| compound | space group | theory | n∞ | high-frequency dielectric constant ε∞ | optical constant n at 589 nm | zero-frequency electronic birefringence Δn(0) | birefringence (λ = 589 nm) | E_onset (direct absorption, α = 1/μm) [eV] |
|---|---|---|---|---|---|---|---|---|
| Na2NdPmTe4 | P2/m | r2SCAN+rVV10 shifted to the HSE06 gap | 2.66 | 7.06 | 3.07 | 0.175 | 0.337 | 2.65 |